Relaxed structures from a DFT study of these cases:
- an O vacancy with added NH near the interface of amorphous HfO2 on amorphous SiO2
- an O vacancy near the interface of amorphous HfO2 on amorphous SiO2

They can include metastable forms and reference structures, such as a clean host or a free molecule. Learned potentials proposed many of the starting structures, and made any amorphous part.

A periodic cell (HHf40NO149Si35, charge +3, net moment 1 μB), relaxed in r2SCAN:
226
Lattice="11 0 0 0 11 0 0 0 24.3671" pbc="T T T"
Si 7.904 2.375 0.129
O 6.883 3.65 0.064
Hf 7.94 7.354 0.084
Hf 3.155 10.769 0.207
O 0.63 8.705 0.472
O 1.076 3.294 0.56
Hf 4.25 7.641 0.835
O 6.955 1.235 0.895
O 9.218 2.818 1.021
Hf 10.51 4.681 1.125
O 6.169 8.058 1.213
O 1.502 0.27 1.34
Hf 10.704 10.33 1.274
O 8.646 5.829 1.411
O 8.952 8.712 1.38
Hf 7.183 10.065 1.43
O 3.854 0.901 1.847
O 3.259 9.266 1.901
O 8.975 0.158 1.995
Hf 2.136 2.166 2.009
O 0.557 5.957 2.289
O 4.134 3.392 2.373
O 3.374 6.719 2.422
Hf 5.599 1.967 2.475
O 5.698 10.723 2.818
O 7.312 3.023 2.899
O 0.157 1.624 2.969
Hf 9.178 1.924 3.045
O 0.163 9.134 2.961
Hf 7.784 4.996 3.104
O 9.746 4.161 3.223
Hf 1.626 7.676 3.186
O 7.512 9.215 3.303
O 1.577 3.61 3.365
Hf 9.292 8.328 3.394
Hf 3.933 5.066 3.539
O 5.875 5.565 3.471
Hf 3.648 10.501 3.468
O 2.626 1.157 4.045
O 8.252 6.727 4.236
Hf 0.326 5.067 4.303
O 8.152 0.648 4.384
O 5.452 1.592 4.426
O 10.897 7.156 4.444
O 2.776 8.778 4.501
O 2.174 6.008 4.569
Hf 6.584 10.248 4.723
Hf 1.025 2.093 4.896
O 9.855 2.307 5.205
O 3.859 3.779 5.208
O 7.447 4.495 5.277
O 9.245 9.158 5.333
O 4.556 10.372 5.316
O 6.043 8.308 5.406
O 0.286 0.192 5.457
O 4.45 6.31 5.504
Hf 6.536 6.332 5.597
O 1.219 3.9 5.819
O 9.998 5.285 5.928
Hf 9.261 0.273 6.034
Hf 4.336 1.955 5.998
Hf 4.109 8.401 6.114
Hf 9.822 7.369 6.206
Hf 8.878 3.676 6.387
Hf 2.848 5.153 6.466
O 7.288 10.59 6.59
O 2.21 1.568 6.71
O 8.012 6.854 7.024
O 0.274 8.357 7.1
Hf 1.25 10.717 7.131
O 5.925 2.486 7.152
O 8.481 1.672 7.442
O 2.629 9.337 7.416
O 3.375 6.931 7.605
O 1.203 5.757 7.653
O 4.447 0.629 7.752
O 3.647 3.785 7.817
O 10.393 10.821 7.822
O 5.802 5.82 7.919
O 10.287 3.416 7.971
O 4.991 8.927 8.022
Hf 6.597 0.678 8.092
O 7.839 4.126 8.165
Hf 1.584 7.651 8.437
Hf 2.669 2.265 8.839
Hf 5.659 3.811 8.788
Hf 7.758 6.063 8.941
O 2.023 0.329 9.032
Hf 0.236 4.742 9.112
O 9.784 6.373 9.135
Hf 3.831 10.222 9.146
Hf 4.86 7.242 9.21
O 8.125 10.502 9.233
Hf 8.927 2.6 9.299
O 6.9 7.732 9.609
O 6.929 2.151 9.669
O 0.344 8.855 9.723
Hf 10.048 10.433 9.745
O 5.771 10.814 9.808
O 4.311 2.33 9.896
O 1.433 3.355 9.871
O 2.994 8.364 9.879
O 1.137 6.365 10.192
O 10.179 1.326 10.286
N 6.667 4.975 10.381
O 3.912 5.976 10.397
O 9.864 3.932 10.54
Hf 7.164 9.426 10.747
O 5.755 4.188 10.859
Hf 10.342 7.404 10.854
O 5.129 8.622 11.121
O 9.18 9.085 11.065
Hf 5.557 1.466 11.26
O 3.885 10.891 11.324
Hf 2.637 6.89 11.549
O 8.821 6.455 11.74
O 7.247 0.132 11.94
Hf 10.815 2.697 11.938
Si 4.287 9.567 12.14
O 1.514 1.733 12.229
O 0.615 7.196 12.451
O 6.671 2.384 12.645
O 2.972 8.732 12.727
O 9.307 1.771 12.784
O 7.186 8.223 12.816
O 4.102 1.903 12.868
Si 7.792 1.291 13.035
Si 8.276 7.007 13.139
O 0.339 3.965 13.341
O 3.17 6.142 13.283
Si 2.552 1.451 13.392
O 5.227 9.845 13.432
H 4.515 2.55 13.466
O 2.366 10.898 13.763
O 9.509 7.756 13.898
Si 0.08 7.407 14.001
O 7.564 5.939 14.1
Si 6.167 8.66 14.071
Si 2.316 9.369 14.173
O 5.269 7.372 14.357
O 7.597 0.728 14.518
Si 4.172 6.166 14.538
O 0.88 8.731 14.463
O 4.817 4.679 14.668
O 2.49 2.211 14.809
Si 10.91 4.501 14.801
O 9.318 4.205 14.866
O 0.294 6.091 14.877
O 7.126 9.242 15.22
Si 8.047 5.036 15.373
O 3.242 9.101 15.435
Si 7.736 10.689 15.726
O 6.934 4.008 15.926
O 4.796 2.386 16.018
Si 5.33 3.917 16.025
O 3.486 6.461 15.977
O 0.525 3.831 16.114
Si 3.26 1.909 16.229
O 9.26 10.704 16.261
O 8.504 6.058 16.536
O 3.159 0.367 16.626
O 0.289 1.269 16.877
Si 3.359 9.808 16.896
O 6.836 0.132 16.979
Si 0.857 2.759 17.271
O 4.677 4.609 17.341
O 2.467 2.718 17.37
Si 4.192 6.16 17.412
O 4.825 9.557 17.45
Si 9.984 0.507 17.481
O 5.581 6.968 17.599
O 2.366 9.131 17.963
Si 8.86 5.802 18.092
Si 6.143 10.192 18.084
O 9.09 1.669 18.205
O 8.85 4.227 18.384
O 10.243 6.54 18.461
O 7.04 8.916 18.528
O 3.163 6.619 18.56
O 10.307 10.442 18.649
O 0.212 3.156 18.697
Si 6.509 7.414 18.846
Si 9.628 2.979 19.015
O 7.747 6.438 19.04
Si 2.54 8.014 19.137
O 5.83 0.102 19.368
O 1.115 7.742 19.759
Si 10.611 7.232 19.874
Si 9.739 10.131 20.134
O 5.737 7.274 20.246
O 9.718 8.526 20.29
O 3.49 8.554 20.356
O 8.26 10.717 20.41
Si 6.818 0.413 20.599
O 9.41 2.866 20.617
O 6.958 2.006 20.757
O 10.438 6.121 21.056
Si 4.516 7.628 21.213
O 10.734 10.876 21.182
Si 8.105 2.805 21.562
O 3.713 6.313 21.704
O 6.096 10.852 21.928
O 7.571 4.275 21.959
O 5.208 8.408 22.483
Si 0.275 0.368 22.601
O 0.834 1.904 22.564
Si 10.58 6.572 22.604
O 0.931 7.529 22.551
O 5.011 4.244 22.688
O 2.42 4.144 22.77
Si 3.695 5.174 22.865
O 1.587 10.331 22.946
O 8.372 2.021 22.982
Si 5.98 9.723 23.036
Si 6.512 4.608 23.143
O 9.313 7.42 23.09
Si 1.809 2.83 23.481
Si 1.457 8.704 23.478
O 6.652 6.128 23.599
O 10.719 5.36 23.682
O 10.303 0.087 23.836
O 7.397 9.374 23.761
O 3.036 8.674 23.854
O 2.921 1.816 24.117
O 3.776 5.963 24.271
O 5.136 10.3 24.322

A periodic cell (HHf40NO149Si35, charge +4), relaxed in r2SCAN:
226
Lattice="11 0 0 0 11 0 0 0 24.3671" pbc="T T T"
Si 7.928 2.342 0.125
O 6.893 3.613 0.106
Hf 7.941 7.336 0.06
Hf 3.12 10.752 0.207
O 0.585 8.656 0.414
O 1.079 3.279 0.558
Hf 4.251 7.632 0.818
O 6.976 1.187 0.885
O 9.242 2.791 1.017
Hf 10.538 4.695 1.099
O 6.171 8.054 1.237
Hf 10.688 10.274 1.21
O 1.457 0.262 1.334
O 8.666 5.765 1.325
O 8.944 8.678 1.393
Hf 7.186 10.026 1.439
O 3.821 0.87 1.86
O 3.201 9.226 1.939
O 9.017 0.146 2.007
Hf 2.123 2.161 2.007
O 4.153 3.359 2.315
O 0.554 5.98 2.308
Hf 5.606 1.928 2.42
O 3.391 6.693 2.417
O 5.668 10.672 2.799
O 7.327 2.971 2.88
O 0.198 9.114 2.936
O 0.204 1.675 3.016
Hf 9.212 1.913 3.04
Hf 7.793 4.937 2.994
O 9.759 4.164 3.21
Hf 1.681 7.684 3.188
O 7.566 9.283 3.343
O 1.654 3.653 3.357
O 5.876 5.531 3.405
Hf 9.332 8.358 3.421
Hf 3.916 4.997 3.489
Hf 3.644 10.487 3.485
O 2.67 1.173 4.099
O 8.241 6.72 4.072
Hf 0.332 5.084 4.3
O 8.188 0.664 4.405
O 5.502 1.557 4.382
O 10.919 7.167 4.501
O 2.817 8.775 4.542
O 2.213 6.005 4.58
Hf 6.578 10.337 4.712
Hf 1.042 2.105 4.922
O 9.863 2.334 5.237
O 3.888 3.745 5.179
O 7.445 4.515 5.237
O 6.027 8.384 5.335
Hf 6.593 6.405 5.368
O 9.278 9.13 5.387
O 4.532 10.466 5.387
O 0.292 0.202 5.482
O 4.538 6.303 5.557
O 1.238 3.912 5.82
Hf 4.322 1.878 5.938
O 9.982 5.289 5.922
Hf 9.275 0.286 6.061
Hf 4.149 8.408 6.153
Hf 9.875 7.376 6.273
Hf 8.842 3.698 6.379
Hf 2.887 5.153 6.436
O 7.302 10.588 6.594
O 2.222 1.551 6.734
O 7.955 6.837 6.962
O 5.971 2.435 7.075
O 0.331 8.425 7.11
Hf 1.246 10.69 7.154
O 8.483 1.677 7.475
O 2.671 9.347 7.454
O 1.227 5.78 7.609
O 3.409 6.922 7.63
O 3.688 3.729 7.759
O 4.43 0.719 7.875
O 10.395 10.835 7.856
O 10.254 3.446 7.961
O 5.029 8.927 8.049
Hf 6.627 0.653 8.112
O 7.819 4.17 8.233
O 5.778 5.736 8.227
Hf 1.604 7.646 8.448
Hf 5.646 3.729 8.654
Hf 2.753 2.219 8.832
Hf 7.843 6.146 8.936
O 9.852 6.478 9.01
O 2.03 0.315 9.061
Hf 0.285 4.733 9.064
Hf 3.832 10.182 9.168
Hf 8.936 2.62 9.305
Hf 4.846 7.234 9.284
O 8.13 10.5 9.255
O 6.922 2.161 9.672
O 6.892 7.716 9.664
O 0.349 8.859 9.749
O 1.482 3.345 9.761
Hf 10.058 10.451 9.78
O 5.772 10.82 9.833
O 2.981 8.336 9.902
O 4.395 2.563 9.978
O 1.145 6.35 10.174
O 10.167 1.351 10.316
N 6.582 4.845 10.397
O 9.906 3.979 10.526
O 3.95 5.961 10.508
Hf 10.352 7.412 10.846
Hf 7.162 9.44 10.78
O 5.098 8.663 11.103
O 9.185 9.09 11.079
Hf 5.523 1.444 11.262
O 3.856 10.908 11.32
O 8.695 6.439 11.52
O 6.323 4.985 11.559
Hf 2.624 6.872 11.595
O 7.242 0.141 11.97
Hf 10.793 2.741 11.973
Si 4.25 9.579 12.147
O 1.512 1.806 12.236
O 0.611 7.105 12.433
O 6.645 2.426 12.572
O 2.926 8.75 12.71
O 9.271 1.831 12.795
O 7.126 8.169 12.768
O 4.099 1.866 12.898
Si 7.759 1.342 13.034
Si 8.2 6.914 12.991
Si 2.526 1.465 13.409
O 0.309 4.008 13.371
O 3.156 6.196 13.351
O 5.205 9.828 13.429
H 4.518 2.506 13.501
O 9.47 7.668 13.687
O 2.294 10.907 13.736
O 7.589 5.846 14.012
Si 0.031 7.378 13.96
Si 6.172 8.658 14.066
Si 2.235 9.379 14.152
O 5.298 7.375 14.429
O 0.783 8.744 14.376
O 7.531 0.823 14.525
Si 4.168 6.191 14.6
O 4.79 4.694 14.699
O 2.476 2.21 14.829
O 9.323 4.174 14.947
Si 10.902 4.516 14.853
O 0.233 6.122 14.915
O 7.177 9.292 15.142
Si 8.031 5.024 15.362
O 3.14 9.085 15.417
Si 7.741 10.741 15.693
O 6.915 4.003 15.915
O 4.785 2.381 16.018
Si 5.313 3.914 16.043
O 3.482 6.476 16.037
O 0.573 3.865 16.143
Si 3.254 1.897 16.248
O 9.278 10.769 16.185
O 8.438 6.095 16.503
O 3.149 0.349 16.616
O 0.296 1.293 16.878
Si 3.363 9.789 16.873
O 6.872 0.132 16.98
Si 0.868 2.772 17.297
O 4.869 9.548 17.318
Si 9.975 0.533 17.449
O 2.478 2.703 17.401
O 4.673 4.593 17.369
Si 4.179 6.139 17.468
O 5.554 6.959 17.666
O 2.432 9.116 17.991
Si 6.147 10.177 18.047
Si 8.842 5.825 18.053
O 9.078 1.689 18.175
O 8.861 4.246 18.319
O 10.224 6.572 18.412
O 7.041 8.908 18.513
O 3.146 6.58 18.619
O 10.261 10.441 18.603
O 0.202 3.163 18.715
Si 6.515 7.416 18.878
Si 9.607 2.998 18.989
O 7.747 6.428 19.046
Si 2.543 7.997 19.169
O 5.798 0.07 19.338
O 1.089 7.77 19.737
Si 10.589 7.244 19.837
Si 9.711 10.134 20.097
O 5.78 7.317 20.302
O 9.69 8.531 20.265
O 3.482 8.517 20.406
O 8.235 10.722 20.391
Si 6.776 0.38 20.581
O 9.344 2.883 20.585
O 6.899 1.972 20.78
O 10.424 6.12 21.012
O 10.719 10.877 21.14
Si 4.524 7.597 21.247
Si 8.059 2.787 21.551
O 3.747 6.254 21.699
O 6.056 10.776 21.897
O 7.527 4.25 21.98
O 0.937 7.512 22.498
Si 0.253 0.352 22.566
O 0.816 1.887 22.559
Si 10.588 6.552 22.562
O 5.181 8.349 22.561
O 2.406 4.12 22.765
O 4.99 4.188 22.766
Si 3.685 5.14 22.879
O 1.566 10.315 22.926
O 8.367 2.007 22.97
Si 5.956 9.693 23.048
O 9.311 7.381 23.071
Si 6.494 4.572 23.186
Si 1.442 8.684 23.439
Si 1.798 2.804 23.47
O 6.624 6.094 23.646
O 10.76 5.352 23.652
O 10.273 0.06 23.795
O 7.384 9.356 23.765
O 3.007 8.671 23.869
O 2.907 1.787 24.113
O 3.741 5.959 24.272
O 5.107 10.281 24.329

A periodic cell (HHf40NO149Si35, charge +6), relaxed in HSE06:
226
Lattice="11 0 0 0 11 0 0 0 24.3671" pbc="T T T"
Si 7.953 2.347 0.156
Hf 3.119 10.723 0.214
O 6.996 3.713 0.263
O 0.544 8.643 0.28
O 1.121 3.25 0.485
Hf 4.29 7.611 0.776
O 6.99 1.197 0.885
O 9.268 2.803 1.025
Hf 10.662 4.725 0.976
O 8.816 5.784 1.048
Hf 10.693 10.24 1.122
O 6.207 8.067 1.206
O 1.453 0.238 1.337
O 8.953 8.673 1.305
Hf 7.19 9.979 1.417
O 3.827 0.805 1.88
Hf 2.165 2.148 1.946
O 9.07 0.149 1.987
O 3.195 9.169 1.98
O 4.176 3.266 2.186
O 0.597 5.989 2.257
Hf 5.631 1.87 2.407
O 3.435 6.656 2.393
Hf 7.801 4.867 2.515
O 0.209 9.029 2.841
O 5.704 10.626 2.803
O 7.371 2.918 2.926
O 0.274 1.789 3.035
Hf 9.235 1.898 3.029
O 9.731 4.205 3.096
O 1.832 3.764 3.214
Hf 1.759 7.677 3.159
O 5.891 5.348 3.281
Hf 9.363 8.251 3.314
O 7.62 9.22 3.302
Hf 3.782 4.857 3.352
Hf 3.677 10.451 3.506
O 8.21 6.527 3.739
O 2.718 1.159 4.146
Hf 0.317 5.057 4.208
O 8.212 0.602 4.395
O 5.49 1.522 4.353
O 10.921 7.111 4.444
O 2.207 5.984 4.563
O 2.84 8.748 4.578
Hf 6.627 10.25 4.688
Hf 1.05 2.038 4.924
Hf 6.552 6.303 5.006
O 3.893 3.73 5.106
O 9.839 2.314 5.204
O 6.035 8.318 5.274
O 9.34 9.048 5.288
O 4.591 10.409 5.395
O 0.304 0.181 5.491
O 4.538 6.291 5.559
O 1.233 3.878 5.727
O 7.212 4.577 5.705
Hf 4.309 1.862 5.881
O 9.937 5.264 5.851
Hf 9.291 0.258 6.042
Hf 9.978 7.383 6.214
Hf 4.212 8.339 6.159
Hf 8.831 3.681 6.367
Hf 2.905 5.123 6.37
O 7.371 10.49 6.581
O 2.242 1.488 6.737
O 7.994 6.983 6.802
O 6.042 2.296 7
O 0.416 8.427 7.089
Hf 1.261 10.594 7.15
O 8.509 1.622 7.493
O 2.729 9.271 7.498
O 3.791 3.593 7.62
O 1.208 5.785 7.568
O 3.472 6.8 7.731
O 4.465 0.672 7.91
O 10.212 3.443 7.942
O 10.417 10.772 7.854
Hf 6.693 0.533 8.099
O 5.07 8.818 8.108
O 7.831 4.168 8.35
Hf 5.723 3.54 8.509
Hf 1.643 7.598 8.468
Hf 7.786 6.229 8.558
O 5.779 5.563 8.655
Hf 2.8 2.144 8.76
O 2.05 0.249 9.034
Hf 0.288 4.711 9.032
O 9.75 6.396 9.029
Hf 3.856 10.139 9.153
Hf 8.976 2.58 9.316
O 8.156 10.446 9.275
Hf 4.859 7.213 9.397
O 6.924 2.135 9.634
O 1.571 3.363 9.573
O 6.937 7.632 9.704
O 0.345 8.775 9.743
Hf 10.093 10.4 9.785
O 5.804 10.758 9.832
O 4.46 2.589 9.941
O 3.002 8.223 9.973
O 1.118 6.301 10.203
O 10.188 1.302 10.325
O 9.995 3.919 10.533
O 4 5.942 10.836
Hf 10.264 7.324 10.832
Hf 7.186 9.398 10.819
O 5.116 8.639 11.135
O 9.198 9.045 11.087
Hf 5.52 1.382 11.227
O 3.843 10.872 11.257
Hf 2.471 6.951 11.72
O 8.726 6.431 11.759
O 7.23 0.144 11.956
Hf 10.786 2.73 12.031
N 4.809 4.834 11.956
O 5.888 5.035 11.983
Si 4.238 9.58 12.141
O 1.58 1.913 12.193
O 6.633 2.442 12.483
O 0.509 7.176 12.475
O 2.894 8.803 12.73
O 9.247 1.813 12.792
O 7.127 8.24 12.839
O 4.133 1.769 12.928
Si 7.731 1.361 13.014
Si 8.209 7.01 13.166
Si 2.519 1.501 13.405
O 0.286 4.006 13.407
O 3.092 6.294 13.444
O 5.18 9.9 13.407
H 4.626 2.211 13.638
O 2.176 10.957 13.695
O 9.429 7.756 13.92
Si 10.992 7.43 14.048
O 7.479 5.941 14.101
Si 6.14 8.759 14.109
Si 2.2 9.457 14.188
O 0.786 8.772 14.43
O 7.451 0.901 14.508
O 5.228 7.497 14.451
Si 4.111 6.324 14.707
O 2.463 2.243 14.816
O 4.768 4.844 14.76
O 9.266 4.268 14.901
Si 10.859 4.544 14.873
O 0.249 6.134 14.924
O 7.141 9.404 15.168
Si 7.978 5.071 15.404
O 3.131 9.201 15.431
Si 7.734 10.852 15.696
O 6.875 4.03 15.929
O 4.738 2.476 15.986
Si 5.276 3.998 16.075
O 3.443 6.589 16.138
O 9.283 10.901 16.131
O 0.476 3.875 16.17
Si 3.219 1.973 16.256
O 8.389 6.122 16.543
O 3.141 0.436 16.655
O 0.313 1.325 16.941
Si 3.403 9.882 16.894
O 6.919 0.253 17.008
O 4.935 9.66 17.225
Si 0.84 2.821 17.339
O 2.452 2.805 17.388
O 4.654 4.664 17.409
Si 9.957 0.593 17.453
Si 4.16 6.204 17.553
O 5.523 7.037 17.73
Si 6.178 10.261 18.029
Si 8.819 5.872 18.084
O 2.555 9.186 18.052
O 9.082 1.756 18.187
O 8.843 4.303 18.38
O 10.203 6.64 18.36
O 7.067 8.983 18.472
O 10.169 10.457 18.573
O 3.132 6.62 18.71
O 0.191 3.222 18.757
Si 6.532 7.513 18.892
Si 9.597 3.05 19.024
O 7.735 6.495 19.074
Si 2.551 8.059 19.219
O 5.794 0.115 19.331
O 1.048 7.918 19.658
Si 10.585 7.311 19.774
Si 9.672 10.154 20.082
O 5.822 7.498 20.329
O 9.649 8.551 20.251
O 8.214 10.757 20.435
O 3.433 8.499 20.525
Si 6.748 0.407 20.593
O 9.316 2.907 20.615
O 6.864 1.995 20.828
O 10.509 6.136 20.906
O 10.73 10.873 21.093
Si 4.55 7.599 21.277
Si 8.035 2.805 21.575
O 3.906 6.175 21.678
O 5.988 10.768 21.875
O 7.545 4.267 22.062
Si 10.705 6.543 22.45
O 1.043 7.509 22.396
Si 0.3 0.349 22.498
O 0.895 1.868 22.479
O 5.173 8.327 22.631
O 2.492 4.071 22.718
O 5.048 4.124 22.905
Si 3.751 5.097 22.876
O 1.608 10.312 22.875
O 8.325 2.027 22.999
O 9.408 7.353 22.951
Si 5.936 9.706 23.039
Si 6.532 4.593 23.271
Si 1.86 2.767 23.409
Si 1.473 8.685 23.361
O 10.919 5.356 23.539
O 10.325 0.1 23.741
O 6.617 6.122 23.698
O 7.394 9.391 23.707
O 3.007 8.675 23.897
O 2.929 1.748 24.119
O 3.735 5.951 24.249
Hf 8.019 7.405 24.251
O 5.12 10.279 24.346

A periodic cell (HHf40NO149Si35, charge +6), relaxed in HSE06:
226
Lattice="11 0 0 0 11 0 0 0 24.3671" pbc="T T T"
Si 7.94 2.357 0.146
O 6.985 3.722 0.231
Hf 3.131 10.717 0.204
O 0.574 8.643 0.307
O 1.127 3.248 0.496
Hf 4.291 7.595 0.789
O 6.977 1.211 0.885
O 9.254 2.814 1.023
Hf 10.65 4.709 0.976
O 8.809 5.783 1.051
Hf 10.699 10.244 1.135
O 6.205 8.058 1.206
O 1.472 0.227 1.349
O 8.949 8.678 1.31
Hf 7.182 9.986 1.412
O 3.836 0.807 1.871
O 9.057 0.148 1.976
Hf 2.167 2.139 1.956
O 3.199 9.154 1.962
O 4.166 3.265 2.248
O 0.598 5.968 2.257
Hf 5.631 1.869 2.431
O 3.427 6.639 2.399
Hf 7.8 4.873 2.523
O 0.196 9.033 2.848
O 5.696 10.642 2.807
O 7.361 2.925 2.921
O 0.256 1.76 3.024
Hf 9.23 1.897 3.022
O 9.722 4.205 3.099
Hf 1.726 7.653 3.133
O 1.796 3.713 3.279
O 5.887 5.347 3.286
Hf 9.341 8.268 3.315
O 7.596 9.227 3.303
Hf 3.801 4.876 3.411
Hf 3.655 10.441 3.478
O 8.197 6.539 3.739
O 2.716 1.15 4.126
Hf 0.3 5.054 4.224
O 8.21 0.606 4.385
O 5.535 1.514 4.397
O 10.902 7.117 4.429
O 2.177 5.979 4.559
O 2.806 8.737 4.555
Hf 6.611 10.259 4.697
Hf 1.067 2.068 4.905
Hf 6.551 6.304 5.014
O 9.829 2.337 5.203
O 3.87 3.702 5.163
O 6.018 8.316 5.284
O 9.324 9.071 5.29
O 4.562 10.388 5.358
O 0.288 0.21 5.48
O 4.507 6.27 5.48
O 7.227 4.576 5.683
O 1.21 3.892 5.764
Hf 4.325 1.833 5.897
O 9.935 5.282 5.864
Hf 9.271 0.295 6.043
Hf 4.168 8.329 6.101
Hf 9.977 7.402 6.2
Hf 8.828 3.687 6.378
Hf 2.883 5.12 6.389
O 7.332 10.559 6.591
O 2.242 1.505 6.718
O 8.003 7.003 6.774
O 5.969 2.377 7.107
O 0.415 8.438 7.085
Hf 1.24 10.594 7.121
O 8.486 1.671 7.497
O 2.718 9.274 7.494
O 1.204 5.785 7.606
O 3.728 3.705 7.737
O 3.453 6.838 7.662
O 4.466 0.616 7.821
O 10.402 10.781 7.839
O 10.188 3.471 7.962
Hf 6.67 0.604 8.134
O 5.071 8.836 8.067
O 7.802 4.207 8.392
O 5.772 5.681 8.458
Hf 7.795 6.255 8.529
Hf 1.638 7.599 8.466
Hf 5.68 3.629 8.626
Hf 2.73 2.183 8.748
O 2.027 0.261 8.999
O 9.762 6.43 9.031
Hf 0.255 4.718 9.064
Hf 3.836 10.188 9.102
Hf 8.937 2.614 9.348
Hf 4.899 7.296 9.291
O 8.148 10.483 9.287
O 1.515 3.358 9.647
O 6.915 2.173 9.693
O 6.968 7.677 9.67
O 0.363 8.796 9.748
Hf 10.094 10.427 9.773
O 5.78 10.761 9.841
O 4.393 2.414 9.883
O 3.038 8.115 9.977
O 1.116 6.293 10.232
O 10.177 1.321 10.318
O 9.968 3.932 10.555
O 4.072 5.782 10.812
Hf 10.265 7.355 10.83
Hf 7.184 9.418 10.813
O 5.698 4.447 10.95
O 5.138 8.55 11.128
O 9.197 9.075 11.082
O 3.797 10.757 11.188
Hf 5.403 1.358 11.306
N 4.9 5.077 11.577
O 8.75 6.45 11.761
Hf 2.423 6.931 11.758
O 7.224 0.224 11.95
Hf 10.845 2.717 12.022
Si 4.229 9.505 12.101
O 1.591 1.887 12.201
O 0.522 7.232 12.485
O 6.766 2.488 12.637
O 2.9 8.739 12.736
O 9.341 1.736 12.835
O 4.169 1.753 12.751
O 7.161 8.262 12.827
Si 7.848 1.27 13.073
Si 8.225 7.021 13.166
Si 2.673 1.511 13.333
H 6.386 3.062 13.315
O 5.192 9.87 13.342
O 0.321 4.051 13.354
O 3.079 6.19 13.396
O 2.303 10.951 13.654
O 9.44 7.775 13.929
O 7.487 5.953 14.094
Si 0.006 7.472 14.071
Si 6.122 8.722 14.075
Si 2.241 9.477 14.19
O 5.208 7.443 14.335
O 0.808 8.814 14.44
O 7.505 0.816 14.54
Si 4.145 6.226 14.629
O 4.813 4.761 14.723
O 2.55 2.236 14.76
O 9.291 4.288 14.829
Si 10.887 4.561 14.827
O 0.273 6.155 14.912
O 7.081 9.341 15.19
Si 8.004 5.064 15.378
O 3.175 9.175 15.424
Si 7.721 10.76 15.743
O 6.915 3.985 15.862
O 4.795 2.427 16.067
O 0.475 3.86 16.119
Si 5.311 3.949 16.065
O 3.485 6.532 16.059
Si 3.255 1.954 16.209
O 9.265 10.796 16.185
O 8.416 6.09 16.534
O 3.128 0.418 16.623
O 0.289 1.305 16.885
Si 3.379 9.872 16.893
O 6.883 0.208 17.02
Si 0.846 2.795 17.279
O 2.452 2.783 17.327
O 4.884 9.637 17.326
O 4.71 4.66 17.385
Si 9.968 0.557 17.457
Si 4.197 6.196 17.488
O 5.562 7.033 17.661
O 2.471 9.173 18.006
Si 8.834 5.84 18.079
Si 6.152 10.243 18.075
O 9.086 1.718 18.188
O 8.846 4.271 18.373
O 10.218 6.604 18.364
O 7.054 8.971 18.508
O 3.162 6.629 18.633
O 10.223 10.45 18.595
O 0.202 3.193 18.704
Si 6.532 7.481 18.868
Si 9.617 3.021 19.007
O 7.748 6.479 19.053
Si 2.552 8.043 19.169
O 5.806 0.121 19.368
O 1.074 7.848 19.669
Si 10.598 7.281 19.777
Si 9.699 10.138 20.092
O 9.675 8.534 20.247
O 5.798 7.398 20.288
O 8.239 10.745 20.438
O 3.455 8.511 20.452
Si 6.785 0.423 20.605
O 9.364 2.898 20.608
O 6.914 2.014 20.804
O 10.502 6.118 20.921
O 10.75 10.853 21.111
Si 4.541 7.602 21.239
Si 8.079 2.815 21.567
O 3.852 6.213 21.686
O 6.033 10.826 21.91
O 7.586 4.278 22.047
O 1.039 7.507 22.408
Si 0.316 0.344 22.511
O 0.905 1.865 22.488
Si 10.704 6.539 22.459
O 5.188 8.363 22.559
O 2.499 4.072 22.727
O 5.065 4.151 22.835
Si 3.755 5.107 22.863
O 1.624 10.306 22.891
O 8.341 2.033 22.996
O 9.416 7.361 22.962
Si 5.948 9.717 23.027
Si 6.546 4.606 23.233
Si 1.868 2.768 23.417
Si 1.487 8.675 23.374
O 10.914 5.35 23.546
O 6.626 6.135 23.663
O 7.397 9.386 23.71
O 10.34 0.096 23.752
O 3.029 8.657 23.884
O 2.936 1.748 24.124
O 3.764 5.933 24.254
Hf 8.018 7.407 24.251
O 5.13 10.27 24.344
